DFT results

crystal, symmetry, system, theory, remark, result
low-cristobalite SiO2(101) with 4.9 OCH3 per square nanometre, -, "etch step (*O)3Si(OCH3) + HF(g) + HF(g) → (*O)3SiF + CH3OH(g) + HF(g) (HF replacing OCH3, with a second HF as the proton's relay), 1.63 nm² slab model", RPBE//r2SCAN+rVV10, not checked against measurements, "E_coads (both molecules before reaction, negative when bound) -0.51 eV; overall reaction energy (isolated reactants to isolated products) -0.58 eV; reaction energy from separated reactants to adsorbed products -0.98 eV; combined desorption energy of the two volatile products 0.40 eV"
Mo(110) without adsorbates, -, "one impact of a neutral 35 eV Ar atom, arriving at 90° to the surface plane, directed at a point 0.1 Å from the highest molybdenum atom, line of approach 0.10 Å from top Mo and 1.47 Å from Mo 2.1 Å down from the top, target at 0 K", r2SCAN molecular dynamics, "one trajectory, not a mean", kinetic energy retained by the reflected argon 8.59 eV; final-to-initial energy ratio of scattered Ar 24.5 %; exit angle of the scattered Ar from the surface normal 12 degrees; scattering angle θ of reflected argon (from the direction of incidence) 168 degrees
"a 5-atom Re cluster on bare WC(0001), ending in W", -, "lowest form found, unreacted with the surface", RPBE, the same calculation in r2SCAN+rVV10 missed its lab check, "energy gain per atom on clustering of isolated adatoms (positive if clustering is favourable) 0.34 eV; adatom detachment energy (one atom, final state an isolated adatom) 0.54 eV; energy per atom relative to the bulk metal 1.09 eV; binding energy per atom relative to free atoms (positive = bound) 5.95 eV; energy required to break up into separate 3- and 2-atom clusters on the surface 1.53 eV"
a-InGaO (In:Ga = 1:2), -, "O atom (bonded to 3 Ga; 3.14 Å from the defect) at an O vacancy holding one H (charge -1; as H on metal; the missing O was bonded to 2 In and 2 Ga; nearest metals In at 1.8 Å, Ga at 2.0 Å, In at 2.1 Å, Ga at 2.5 Å and Ga at 3.7 Å)", LAK on r2SCAN geometries, "such values missed their lab check; a learned potential made the glass; metals trap two of the electrons, and in HSE06 such forms are almost never as stable as charge +1", nuclear quadrupole coupling constant C_Q of ¹⁷O 6.09 MHz
elementary step *SiH3Cl → *SiH2Cl + *H on Si-terminated C54-TiSi2(111) in the presence of 3.7 preadsorbed N(CH3)2 per nm², -, lateral cell area: 1.36 nm², RPBE//rev-vdW-DF2, "not checked against measurements; an adsorbed state may be short-lived; it may split as it lands; the layer rearranges into a higher form than its reference, and a lower one may exist", "surface reaction energy ΔE, each adsorbate in its own cell 0.16 eV"
a-InGaO (In:Ga = 1:5), -, "In atom (bonded to 5 O; 3.01 Å from the defect) at interstitial H (charge -1; as a hydroxyl; nearest metals Ga at 2.6 Å, Ga at 2.6 Å, Ga at 2.7 Å, Ga at 2.8 Å and Ga at 3.0 Å)", LAK on r2SCAN geometries, "such values missed their lab check, which had only other elements; a learned potential made the glass; metals trap two of the electrons, and in HSE06 such forms are almost never as stable as charge +1; includes a lasting rearrangement of the glass", QCC C_Q for In-115 -103 MHz
a-InGaZnO4 at a low density of 5.53 g/cm³, -, O atom (of those within 4 Å) whose 1s level changes most at an O vacancy holding one H (charge -1; with two electrons trapped on metals), LAK ΔSCF on r2SCAN geometries, not checked against measurements; a learned potential made the glass; some sites may ionize in a larger cell; some sites aren't minima in HSE06; some sites include a lasting rearrangement of the glass; most sites are probably less stable than at charge +1, 1σ spread of the O 1s core-level binding-energy shift over 29 sites 0.56 eV
hydroxylated monoclinic HfO2(001) (bridging OH density 7.6 nm⁻²), -, "band of the antisymmetric Hf-O stretch of O bonded to three Hf (the 2nd highest in wavenumber of 3 such; one mode per cell) at the reacting site after the step O-H* + O-HfCl3* → (O)2HfCl2* + HCl (earlier: HfCl4 binds at O-H and loses Cl as HCl; one surface proton had also moved), A_cell = 1.1 nm²", PBEsol, such values missed their lab check in r2SCAN+rVV10; the product may have lower forms, ω_harm 623 1/cm
c-Si, -, "(Sn_{Si} + Cu_{i}) complex, charge 0, spin 1/2, about C2v symmetry, nucleus: Si with 4 Si at 2.36 to 2.38 Å and 1 Cu at 2.77 Å, 2.77 Å from the atom with the most spin", HSE06, probably depends on the cell's size; the isotropic part lacks core polarization, weakest principal silicon-29 hyperfine coupling -27.5 MHz; intermediate-magnitude principal value of the ²⁹Si hyperfine tensor -28.0 MHz; largest-magnitude principal value of the ²⁹Si hyperfine tensor -28.8 MHz
HfSiO4, I41/amd, "N on O's site next to Si on Hf's site, charge +3, atom: N with 2 O at 1.46 Å, 1 Si at 1.85 Å and 1 Hf at 2.91 Å, part of the defect", r2SCAN ΔSCF, such values missed their lab check, N 1s binding energy minus that of nitrogen substituting for oxygen in charge state -1 8.11 eV; N 1s initial-state CLS vs. N_O (q = -1) 7.64 eV; core-hole screening contribution to the N 1s binding-energy shift with respect to substitutional N_O with charge -1 0.47 eV
reaction Si3H8* → SiH3SiH2* + SiH3* on Ni-terminated δ-Ni2Si(100) (axes b < a < c) precovered with 2.9 CH2CHCH2 per nm², -, lateral cell area: 1.05 nm², harmonic transition-state theory on r2SCAN+rVV10//rev-vdW-DF2, "the same calculation in rev-vdW-DF2 missed its lab check on clean surfaces' barriers; the layer rearranges into a higher form than its reference, and a lower one may exist", "base-10 logarithm of the reaction probability per incident gas molecule at 300 °C, if not blocked by the layer 0.0"
amorphous In-Zn oxide (In:Zn = 1:5), -, "Zn atom (bonded to 5 O; to 4 O without the defect; 2.73 Å from the defect) at interstitial H (charge +1; as a hydroxyl; nearest metals Zn at 2.4 Å, Zn at 2.5 Å, Zn at 2.5 Å, Zn at 2.6 Å and Zn at 2.6 Å)", HSE06 on r2SCAN geometries, such values missed their lab check; a learned potential made the glass; includes a lasting rearrangement of the glass, nuclear quadrupole coupling constant C_Q of ⁶⁷Zn 15.9 MHz
θ-Al2O3, -, "Ca_{i}, ground-state configuration along the migration path", PBEsol, not checked against measurements, "P_min (q = +2, E_F at VBM), lowest principal value of the elastic dipole tensor P_ij (P > 0 for expansion) 13.4 eV; intermediate principal component of the defect elastic dipole in charge state +2, Fermi energy at the valence-band maximum, positive for a defect that expands the host 16.6 eV; largest principal elastic dipole component, q = +2, Fermi level referenced to and set at the VBM (positive sign for lattice dilation) 37.2 eV"
first intermediate in the aqueous cleavage of the Si-N bond of Si(NH2)2-NH in the ring Si(NH2)2NH(SiH2NH)3 (a cluster model of silicon nitride) by HF with H3O⁺, -, "3 further explicit waters, etchant at 1 mol/L, its parts already together, associative path; at this point: adduct", B3LYP-D4/C-PCM, -, d(Si–N) for the bond to the leaving group 1.719 angstrom; length of the new Si-O bond 1.853 angstrom; angle between the newly bound group and the leaving group at the reaction center 92 degrees
beta-Si3N4, -, "Rh_{Si}, charge -2, spin 3/2, about Cs symmetry, nucleus: N with 3 Si at 1.70 to 1.75 Å, 4.53 Å from the atom with the most spin, mean of 2 alike", HSE06, -, PAW-sphere p spin population of the atom 0.003 electrons
In(CH3)(OH)2 + H2O → In(OH)3 + CH4 (gas-phase protonolysis), -, -, ωB97X-D3(BJ), -, d(In–O) of the new bond in the first product 1.97 angstrom; Mayer bond order of the new In-O bond in the first product 1.04; first product's Hirshfeld charge on indium 0.83 e; new H–C bond length in the second product 1.10 angstrom; H–C Mayer bond order in the second product (new bond) 1.00
"fluorinated anatase TiO2(101), with 5.2 terminal F and 5.2 bridging F per nm², after adsorbing 0.9 HF per nm²", -, A = 1.16 nm² per surface cell, r2SCAN+rVV10, -, "q_H from Bader charge analysis, averaged over added H with 1 F in the first coordination shell 0.73 e; mean H-F bond length for added H bonded to 1 F 0.928 angstrom"
unsupported 6-cation-layer HfO2 (101) slab cleaved from the tetragonal P42/nmc phase, -, "indexed on a 3.6 × 3.6 × 5.2 Å cell, with 2 H2O taken up on each face, doped with 2 Gd for Hf and 1 O vacancy per 45 Å² cell, dopants in the second cation layer at the face with the lower vacuum level before doping", one-shot HSE06 on r2SCAN+rVV10 orbitals and geometries, not checked against measurements; sensitive to the arrangement of H; the k-mesh can miss a band edge; 4f levels left out, "IE on the side of the slab with the higher vacuum level before doping 7.72 eV; ionisation potential at the surface with the lower vacuum level before doping 6.40 eV; EA on the side with the higher vacuum level before dopant incorporation 2.46 eV; χ, face with the lower vacuum level pre-doping 1.14 eV; calculated energy band gap (counting any surface states) 5.25 eV"
a single Cu adatom at a close-packed step of Au(100), -, -, transition-state theory on r2SCAN+rVV10, "this method missed its lab check on barriers; the prefactor is assumed, and may be tenfold off", per-path rate constant for interlayer exchange down the step at 25 °C 150000 s⁻¹; per-path rate constant for interlayer exchange down the step at 100 °C 4.7e+06 s⁻¹; per-path rate constant for interlayer exchange down the step at 250 °C 2.4e+08 s⁻¹; per-path rate constant for interlayer exchange down the step at 400 °C 2.1e+09 s⁻¹
bare Nb(110), -, "ordered monolayer of the amine C4H11N (R-NH2 → RNH2*, R = butyl), 5.21 molecules per nm², 2 per cell", rev-vdW-DF2, this kind of calculation missed its lab check; such tilts were far too large, average inclination of the tails to the substrate normal 12 degrees
the reaction CH3CH(CH3)OH* → CH3C(CH3)OH* + H* on Ru(0001) precovered with 1.3 PhEt per nm², -, "1.59 nm² cell, PhEt: ethylbenzene", harmonic transition-state theory on rev-vdW-DF2, "this method missed its lab check on clean surfaces' barriers; any barrier to entering the layer is left out; may be too fast, as any rise to the separated fragments isn't counted", "base-10 logarithm of the reaction probability per incident gas molecule at 300 °C, if not blocked by the layer -3.1"
AlN(0001) with 0.75 ML NH2 and 0.25 ML NH3 together capping every top Al atom, -, "Cl atom (in ClF, which has no bond to the surface; bonded to F; accepting 2 H bonds from N) of reacted ClF3 (split into ClF2 (with no bond to the surface) and F (on H)), areal coverage of 1.00 per square nanometer", PBEsol ΔSCF on r2SCAN+rVV10 geometries, "not checked against measurements; the slab has an unscreened polarization field; other products may be lower; less sure, as electrons probably drifted into a level that the hole pulls down", E_B(Cl 2p3/2) − E_B(Cl 2p3/2 of Cl bonded to 3 F in gas-phase ClF3) -8.29 eV
HfZrO4, Pc, "W on Hf's site next to interstitial H, net spin 1 μB at charge -2 and 0 μB at charge -3, in a metastable form at charge -3", HSE06 + one-dimensional multiphonon theory, "such values missed their lab check badly, and real capture can be far faster", "direct multiphonon-emission cross section for conduction-band electron capture at 300 K, q = -2 1.9e-19 cm²; direct multiphonon-emission cross section for conduction-band electron capture at 150 K, q = -2 1.3e-20 cm²; direct multiphonon-emission cross section for conduction-band electron capture at 450 K, q = -2 7.2e-19 cm²; electron trapping coefficient at 300 K via direct multiphonon emission, trap charge state -2 prior to capture 1.7e-12 cm³/s; thermal activation energy of σ_n near 300 K, electron capture at q = -2 0.09 eV"
tetragonal SrTiO3, I4/mcm, "Cu_{Ti}, M_tot = 1 μ_B at q = +2, M_tot = 0 μ_B at q = +1", HISS + one-dimensional multiphonon theory with HSE06 coupling, "a lower electronic state was found; the carrier changes its orbital on the way; depends on the cell's size; may include a distortion of the host itself; other routes probably dominate; such values missed their lab check badly, and real capture can be far faster", "direct multiphonon-emission cross section for conduction-band electron capture at 300 K, q = +2 2.6e-20 cm²"